| formula | space group | theory | average QTAIM charge of Sc [e] | average QTAIM charge of Ti [e] | average QTAIM charge of P [e] |
|---|---|---|---|---|---|
| ScTiP | P4/nmm | DFT (r2SCAN) | 1.46 | 0.73 | -2.19 |